DFT results

Calculations on an In atom (bonded to 5 O; 3.21 Å from the defect) at interstitial H (charge +1; as a hydroxyl; nearest metals Zn at 2.6 Å, Ga at 2.6 Å, Zn at 2.7 Å, In at 2.8 Å and In at 3.2 Å) in a-InGaZnO4 (cooling rate 3 K/ps) with r2SCAN meta-GGA (remark: not checked against measurements; a learned potential made the glass; includes a lasting rearrangement of the glass; without the cell's charged background, about 0.2 eV higher per unit of positive charge; with the core hole its sign may differ) yield an initial-state In 1s binding-energy shift (relative to its element's mean in the defect-free film) of 0.28 eV and an initial-state In 1s binding-energy shift (relative to the same atom without the defect) of -0.01 eV.